crystal	symmetry	case	functional	result
copper tin antimonide (CuSnSb)	Pmn2_1	-	GGA-PBEsol	lowest optical phonon at the zone centre (negative if imaginary) 52.81 cm⁻¹; electron-phonon coupling constant λ 0.552; electrons' mean free path at 300 K 7.742 nm
ordered InBr2I0.5Cl0.5	Cm	using the Sc2Br4ICl cell parameters	rVV10	lowest optical phonon at the zone centre (negative if imaginary) 48.20 cm⁻¹
Mg2H2O3	P-3m1	-3% uniaxial strain along [11-20], other dimensions held	rVV10	lowest optical phonon at the zone centre (negative if imaginary) 141.2 cm⁻¹
AgYPd2	P4/mmm	-	HSEsol	lowest optical phonon at the zone centre (negative if imaginary) 111.2 cm⁻¹
thallium hexafluoroantimonate	C2/m	biaxial ε∥ = -1%, (001) plane	GGA-PBEsol	lowest optical phonon at the zone centre (negative if imaginary) 25.45 cm⁻¹; mean electronic relative permittivity 2.276; long-wavelength refractive index (mean over directions) 1.509
cesium sodium mercury oxide (CsNaHgO2)	I4mm	-	GGA-PBEsol	lowest optical phonon at the zone centre (negative if imaginary) -116.5 cm⁻¹; mean electronic relative permittivity 3.352; long-wavelength refractive index (mean over directions) 1.831
intermetallic Y3Au2Ga	P4/mmm	+1.5% axial strain in the [100] direction	GGA-PBEsol	lowest optical phonon at the zone centre (negative if imaginary) 46.62 cm⁻¹
ZrGeO4	I41/a	+1.6% biaxial strain in the (100) plane	rigid-ion Morse (force field)	lowest optical phonon at the zone centre (negative if imaginary) 153.7 cm⁻¹
intermetallic Fe3CoPt2	P4/mmm	-	r²SCAN	lowest optical phonon at the zone centre (negative if imaginary) 66.69 cm⁻¹
Hg3ZnSTe3	R3m	-	PET-OMAD-S (machine-learned potential)	lowest optical phonon at the zone centre (negative if imaginary) 13.18 cm⁻¹
In4Ga3P3As4	R3m	-	GGA-PBEsol	lowest optical phonon at the zone centre (negative if imaginary) 29.12 cm⁻¹
intermetallic Ti2VMo2	R-3m	-	HISS	lowest optical phonon at the zone centre (negative if imaginary) 180.0 cm⁻¹